DFT results

We ran rev-vdW-DF2//r2SCAN+rVV10 on the reaction O-SnMe3* + H2O → O-SnMe2(OH)* + CH4 (co-reactant's ligand exchange; following O-H* + SnMe4 → O-SnMe3* + CH4; the grafted Sn is bonded to one O of the surface) on hexagonal wurtzite ZnO(0001) surface hydroxylated with 5.6 bridge-bonded OH per nm² (periodic surface cell, 1.08 nm²) (remark: not checked against measurements; the polar slab has an unscreened field) and found that its adsorption energy before reaction, E(adsorbed) − E(separated) is -1.20 eV, its E(separated products) − E(separated reactants) is -1.17 eV, its reaction energy ΔE, separated reactants → separated products, at the most favorable site found is -1.24 eV, its reaction energy to the adsorbed product state, referenced to the separated reactants, before desorption is -1.29 eV and its energy of desorption of the gaseous product is 0.12 eV.
We ran r2SCAN on wurtzite AlN alloyed with Zn and Ti at 16.7% and 16.7% of the cation sites, respectively (ε = -3% (biaxial), (0001) film, Al32Zn8Ti8N48 SQS supercell, collective wurtzite-to-wurtzite inversion via the layered-hexagonal geometry) (remark: the same calculation in r2SCAN+rVV10 missed its lab check; real films switch at far lower fields) and found that its forward-switching intrinsic Ec, from the steepest gradient of the energy–polarization path is 45.4 MV/cm and its Ec (intrinsic, max. path slope, backward) is 43.5 MV/cm.
When a Ga atom (with a share of the trapped electrons; neighbours O at 1.87, 1.94 and 2.11 Å; nearest metal Zn at 2.33 Å; 1.09 Å from the defect) at an O vacancy with one H 3.9 Å away (charge -1; as H on metal; the missing O was bonded to 2 In and 1 Zn; the metals nearest to the vacant site are Ga at 1.1 Å, Zn at 1.8 Å, Zn at 2.0 Å, In at 3.3 Å and Zn at 3.4 Å) in amorphous In-Ga-Zn oxide (In:Ga:Zn = 3:1:1) is calculated with LAK ΔSCF on r2SCAN geometries (remark: not checked against measurements; a learned potential made the glass; it may ionize in a larger cell; metals trap two of the electrons, and in HSE06 such forms are almost never as stable as charge +1; without the cell's charged background, about 0.2 eV higher per unit of positive charge), the Ga 2p BE shift vs. mean Ga BE of the defect-free film is -0.32 eV.
We ran LDA on an antiparallel bilayer of H-WTe2 on SnS2 in AbC AcA stacking (bottom-up stacking notation, uppercase anions, strained into a commensurate 1×1 cell) (remark: not checked against measurements) and found that its d_int (distance between the layers' facing atomic planes) is 2.967 angstrom, its potential step ΔV (upper minus lower vacuum) is 345.7 mV, its interlayer shear mode frequency in the rigid-layer approximation is 22.6 cm⁻¹ and its interlayer breathing mode of rigid layers is 32.5 cm⁻¹.
When a Ga atom (neighbours O at 1.85, 1.87 and 1.87 Å; H at 1.61 Å; nearest metal Zn at 2.87 Å; 1.61 Å from the defect) at an O vacancy holding one H (charge +1; as H on metal; the missing O was bonded to 2 Ga and 2 Zn; nearest metals Zn at 1.7 Å, Ga at 1.9 Å, Ga at 2.3 Å, Zn at 2.4 Å and Ga at 3.4 Å) in amorphous multicomponent oxide with In, Ga and Zn cations in a mole ratio of 1:3:2 is calculated with r2SCAN (remark: not checked against measurements; a learned potential made the glass; without the cell's charged background, about 0.2 eV higher per unit of positive charge; with the core hole its sign may differ), the ΔEB(Ga 1s, initial state) with respect to the pristine-film Ga average is 0.44 eV and the initial-state chemical shift of the Ga 1s XPS binding energy from the same atom's defect-free value is 0.21 eV.
When a single Ru adatom on 1 ML pseudomorphic Ru/Pt(111) is calculated with PBEsol (remark: not checked against measurements; a lower route may have been missed; the added element's arrangement is assumed), the adatom–surface atom exchange barrier, Eex is 1.339 eV.
When Ta on the In site (Ta_In) in ZnInGaO4 (R3m) (modeled as ordered, charge state q = +2) is calculated with PBEsol (partly with r2SCAN force constants) + T-matrix (remark: not checked against measurements; the defect's scattering is probably a little low; a charged defect's resonance can depend on the cell's size; the real, disordered material conducts heat much less well), the lowest resonance frequency of phonon scattering from scattering phase shifts, sharp and broad resonances alike is 1.7 THz.
When Hf on Mo's site beside an adatom of H in free-standing monolayer 2H-MoSe2 is calculated with dielectric-dependent range-separated hybrid r2SCAN (remark: a charge is only barely stable), the favoured charge state q for EF in the middle of the gap is -1 e, the most positive stable charge state is 1 e and the most negative thermodynamically stable charge is -1 e.